First-principles data

crystal & system & functional & remark & E$_a$ relative to separately adsorbed reactants [eV] \\
\hline
reaction Hf(N(CH3)2)2CpN* + H* → Hf(N(CH3)2)CpN* + HN(CH3)2* on Hf/N-terminated HfN(100) & - & rev-vdW-DF2 & this method missed its lab check; a much lower path may exist & 1.95 \\
reaction Cu(hfac)(vtms)* + H* → Cu(vtms)* + Hhfac* on Al/Cu-terminated θ-CuAl2(101) & Hhfac: hexafluoroacetylacetone (enol), hfac: hexafluoroacetylacetonate, vtms: vinyltrimethylsilane, SiC5H12 & r2SCAN+rVV10//rev-vdW-DF2 & the same calculation in rev-vdW-DF2 missed its lab check; only an estimate, as no saddle converged & 1.20 \\
silicon-assisted abstraction IrCl3* + Si* → IrCl2* + SiCl* on Ir(111) precovered with 7.8 Si per nm² & slab area 1.03 × 10⁻¹⁴ cm² per cell & optB88-vdW//rev-vdW-DF2 & the same calculation in rev-vdW-DF2 missed its lab check on clean surfaces' barriers; the surface itself rearranges; a pose with a barely broken bond is lower; an adsorbed state may be short-lived; it may split as it lands; only an estimate, as no saddle converged; the top lies below the separated reactants or products & -0.17 \\
reaction Ru(EtCp)(dmpd)* + O* → Ru(CH3C(CH2)CHC(CH2)CH2)(EtCp)* + OH* on Ru(10-15) precovered with 5.9 O per nm² & 1.69 nm² cell, dmpd: 2,4-dimethylpentadienyl & RPBE//rev-vdW-DF2 & the layer rearranges into a higher form than its reference, and a lower one may exist; the barrier may be far too high, as the path may not begin at the reactant's lowest pose; the search may have missed a lower arrangement of the layer & 3.00 \\
surface step Si$_3$H$_8$* + Cl* → SiH$_3$SiH$_2$SiH$_2$* + HCl* on the Si/Ti-terminated (131) surface of C54 TiSi$_2$, indexed with a < b < c & - & rev-vdW-DF2 & this method missed its lab check; close to its periodic image, so may depend on the cell's size; a reactant or product has no intact minimum & 2.14 \\
the reaction SiCH3* + H* → CH4* + Si* on Pt(111) & - & r2SCAN+rVV10//rev-vdW-DF2 & the same calculation in rev-vdW-DF2 missed its lab check & 2.32 \\
reaction Sc(Me-amd)3* + H* → Sc(Me-amd)2* + HMe-amd* on Sc/Si-terminated ScSi(010) (axes c < a < b) & HMe-amd: N,N'-dimethylacetamidine, Me-amd: N,N'-dimethylacetamidinate & r2SCAN+rVV10//rev-vdW-DF2 & the same calculation in rev-vdW-DF2 missed its lab check; the saddle is only one stage's, and another may be higher; DFT didn't follow the whole path & 1.64 \\
adsorbed HfF reacting with adsorbed H to give adsorbed Hf and adsorbed HF on Si-terminated HfSi(210) (axes b < c < a) & - & r2SCAN+rVV10//rev-vdW-DF2 & the same calculation in rev-vdW-DF2 missed its lab check; a lower minimum lies just before the saddle & 2.75 \\